Computed values

| compound | space group | system | method | remark | result |
|---|---|---|---|---|---|
| CaRhN | P4/mmm, tetragonal | F atom occupying a N lattice site, 1 in every 8 substituted | PBEsol | - | substitutional energy -1.23 eV |
| ordered Si0.5Ge0.5 | R3m, rhombohedral | neutral Si vacancy defect (site 1 of 8), Si-rich limit, 48-atom supercell | HSE06 | doubtful: it includes the strain energy of another functional's geometry | E_form 3.06 eV |
| (11-20) MgSc2O surface | R3m, rhombohedral | 6.4 Å thin film | r2SCAN | - | E_surf 1.16 J m-2 |
| Cd2Zn5S6Te | R3m, rhombohedral | neutral Cu interstitial defect, 42-atom supercell, elemental reference states | PBEsol | - | E_form 2.12 eV |